First-principles data

According to r2SCAN, a Si atom occupying a Cu lattice site in tetragonal CuAl2 (I4/mcm, No. 140) (modelled in a 96-site supercell of the θ phase) (remark: not checked against measurements; the lone Si has another site of nearly the same energy) has a site preference energy (by which it's more stable than Si on Al's site, in the Al-rich limit) of 0.03 eV.